First-principles data

(100) Lu$_{4}$S$_{5}$O surface [C2], t$_{film}$ = 19.6 Å
functional: DFT-r2SCAN
ionization energy: 5.82 eV

(11$\bar{2}$0) ordered Hg$_{0.5}$Zn$_{0.5}$Te surface [P3m1], t$_{film}$ = 6.8 Å
functional: DFT-PBEsol
ionization energy: 5.40 eV

(010) Al$_{2}$In$_{2}$BP$_{5}$ surface [Cm], t$_{film}$ = 3.8 Å
functional: DFT-r2SCAN
ionization energy: 5.86 eV

ZnI$_{2}$, Br on the I site in a sheet, 1-in-24 replacement
functional: DFT-PBEsol
ionization energy: 5.96 eV

GeBiSbTe4 [R3m, #160], sheet, 2-layer
functional: DFT-HSE06
remark: doubtful
ionization energy: 4.88 eV

(110) SnS$_{2}$ surface [I$\bar{4}$2d], t$_{film}$ = 8.7 Å
functional: r2SCAN+rVV10
ionization energy: 6.66 eV
experimental value: SnS2 (P-3m1): ionisation energy = 6.54 eV

β-Ga2O3 [C2/m], (001) surface, 11.3 Å film
functional: DFT-r2SCAN
ionization energy: 7.07 eV

Cd2SSe [Pmn21], (100) surface, 4.2 Å film
functional: HSE06@PBE
ionization energy: 6.56 eV